The reaction N-H* + Mg(EtCp)2 → N-Mg(EtCp)* + EtCpH (first ligand exchange) on (0001) face of β-Si3N4 bearing 6.0 NH2 and 6.0 NH per 100 Å² (in-plane supercell area of 1.50 nm²) was studied in r2SCAN+rVV10, where its ΔZPE‡ relative to the adsorbed pre-reaction complex equals -0.12 eV, its zero-point energy correction to the transition-state energy relative to the separated reactants equals -0.11 eV and its ΔZPE (separated reactants → separated products) equals -0.04 eV.
H3PO4-mediated Si–N bond cleavage in the SiF3-NH2 cluster model of SiN_x in water (microsolvated by 3 extra waters, 1 mol/L etchant, associative route) was studied in ωB97M-V/SMD//B3LYP-D4 (remark: this method missed its lab check), where its electronic energy ΔE of the first intermediate (an adduct) with the separated reactants as zero equals -45.2 kJ/mol.
Within PBEsol on HSE06 geometries, an Os(Hf) center in monoclinic hafnium(IV) oxide (charge 0, spin 1, about C1 symmetry, nucleus: O with 1 Os at 2.01 Å and 2 Hf at 2.11 to 2.16 Å, 2.01 Å from the atom with the most spin) is found to have an a_iso(¹⁷O) of -0.61 MHz, a uniaxial hyperfine constant b of the oxygen-17 nucleus (A∥ = a + 2b) of -6.70 MHz, a ¹⁷O C_Q of -4.23 MHz and a local spin population from Voronoi analysis of 0.106 electrons.
Within rev-vdW-DF2, an adlayer of NH2 on Al/Cu-terminated η2-CuAl(001) (axes b < c < a) (1.23 nm² cell) (remark: not checked against measurements; the surface itself rearranges; at best metastable in rev-vdW-DF2; may be far too high, as forms that rebuild the surface were set aside) is found to have an E_form per adsorbate (mean, 9.7 nm⁻², reference states NH3(g), H2(g)) of -0.73 eV.
Within B3LYP-D4/C-PCM, transition state 2 for aqueous-phase rupture of the Al–O bond by HF plus H3O⁺ in an Al(OH)F(H2O)-OAl(OH)2(H2O) cluster representing Al2O3 (3 further explicit waters, etchant at 1 mol/L, its parts already together, a path on which the metal first binds the new group; at this point: Al-O breaks) is found to have an imaginary frequency magnitude of 43 1/cm.
Within HSE06 on r2SCAN geometries, GaP (F-43m) with S on 3.12% of the P sites (7.7×10²⁰ cm⁻³) (periodic array of neutral dopants, at the undoped r2SCAN lattice, no spin-orbit coupling) (remark: this method missed its lab check) is found to have a m*_opt (undoped host, rigid bands, same electron concentration) of 0.420 m_0 and an unscreened plasmon energy of the undoped host at matched electron density in the rigid-band approximation (RBA) of 1.59 eV.
Within HSE06-D3(BJ)//r2SCAN+rVV10, the reaction PH3(g) → PH2* + H* (dissociative adsorption; PH2 goes to the Ga atom and H to the N atom) at two top atoms that face each other across a trough (bare Ga and bare N) on bare GaN(10-10) surface (A = 1.32 nm² per surface cell) (remark: r2SCAN+rVV10 missed its lab check on barriers) is found to have an activation barrier relative to the adsorbed state of 0.24 eV, an apparent barrier referenced to separated reactants of -0.89 eV and a reverse activation energy of 1.16 eV.
AlN with dual cation substitution by Mg (25%) and Ge (25%) in the layered-hexagonal (h-BN-type) phase, layers held planar (cell and ions relaxed to zero stress, single Al24Mg12Ge12N48 SQS cell) was studied in r2SCAN+rVV10, where its average Bader charge of Al equals 2.52 e, its average Bader charge of Mg equals 1.71 e, its average Bader charge of Ge equals 2.11 e and its average Bader charge of N equals -2.21 e.
Within HSE, Ni on Ge's site in cristobalite-like GeSe2 (I-42d) (remark: a further charge may be stable; this method missed its lab check) is found to have a lowest thermodynamically stable charge state of -2 e.
a supported Nb_4 cluster on bare c-TaN(100) with a distorted substrate (most stable configuration found, no reaction with the surface) was studied in GGA-PBEsol (remark: the same calculation in r2SCAN+rVV10 missed its lab check; rests on an intact structure that is metastable against reacting with the surface; a soft, vacancy-free slab, unlike the real crystal), where its average adatom–adatom binding energy per atom of the cluster, isolated-adatom reference (positive = attractive) equals 1.61 eV, its energy to remove one atom from the cluster as an isolated adatom equals 2.78 eV, its excess energy per atom relative to the bulk metal equals 1.12 eV and its energy cost of dividing into two surface-bound clusters with 2 and 2 atoms equals 2.42 eV.
pristine fcc Cu (tension normal to (321) at 0 K, lateral lattice fixed, no shear, smallest cell so no slip is possible, tensile stress positive) was studied in GGA-PBEsol, where its tensile stress at 0% strain equals 0.5 GPa, its tensile stress at 3% strain equals 7.3 GPa, its tensile stress at 6% strain equals 12.3 GPa, its tensile stress at 9% strain equals 16.1 GPa, its tensile stress at 12% strain equals 19.0 GPa and its tensile stress at 15% strain equals 20.9 GPa.
Within r2SCAN molecular dynamics, the recoil ejection of H from the surface of Si(111) with an on-top H monolayer (one per top Si) plus an additional 0.9 HCl per nm² (H knocked outward at 0° to the surface normal, no atom higher, 1 H-Si bond to the substrate, 1.15 nm² supercell at 0 K) (remark: this method missed its lab check on differences between elements' cohesive energies) is found to have a minimum recoil kinetic energy needed to escape the surface of 3.50 eV and a recoil threshold in units of the frozen-atom removal energy of 1.01.